Calculated properties

At the r²SCAN on HSE06 geometries level, the Co interstitial (Co$_{i}$) in zinc-blende Si$_{0.5}$Ge$_{0.5}$ (ordered alloy, charge +1, total spin 1, pseudo-Td) shows a net spin on all the Co atoms of 1.71 electrons, a net spin on all the Ge atoms of 0.00 electrons and a net spin on all the Si atoms of 0.29 electrons.